Compound; Space group; Case; Functional; Remark; Result
H2Ca2O3; P-3m1; ε_[11-20] = -0.8%, uniaxial; r2SCAN+rVV10; -; theoretical band gap 4.55 eV
CsAgCdS2; I-4m2; -; mBJ; -; "hole mass (harmonic mean over directions) 1.158 m_e; median energy of the optical transitions 6.851 eV"
ZnSiPSb; Cc; -; GGA-PBEsol; doubtful; "mean electronic relative permittivity 14.43; long-wavelength refractive index (mean over directions) 3.798"
VSSe; Cm; no spin; MS0; -; theoretical band gap 0.00 eV
NpIr2Si2; P4/nmm; ε_[001] = +0.75%, uniaxial; HSE; not the ground state; volume 16.8 Å³/atom
Ga4NP2As; Cm; -; PBEsol+D3; doubtful: it includes the strain energy of another functional's geometry; formation energy -0.35 eV/atom
CrTi2NbN4; Cm; spin spiral, turn angle 120°; BLYP; -; theoretical band gap 0.00 eV
RbZnCoH6; P312; -; LDA; -; volume 10.6 Å³/atom